DFT results

At the r2SCAN meta-GGA level, a periodically ordered alloy containing 1 Pb_Ge per 16 Ge lattice sites in germanium (Ge) (Fd-3m) (Ge15Pb (F-43m), uncharged cell, pure shear stress on (111) along [11-2], other stresses zero) shows a distance between the Ge-Pb neighbours that the load stretches most (at 17.5% shear strain) of 2.660 Å, a distance between the Ge-Pb neighbours that the load stretches most (at 21% shear strain) of 2.674 Å, a distance between the Ge-Pb neighbours that the load stretches most (at 24.5% shear strain) of 2.698 Å, a distance between the Ge-Pb neighbours that the load stretches most (at 28% shear strain) of 2.719 Å, a distance between the Ge-Pb neighbours that the load stretches most (at 31.5% shear strain) of 2.738 Å and a distance between the Ge-Pb neighbours that the load stretches most (at 35% shear strain) of 2.763 Å.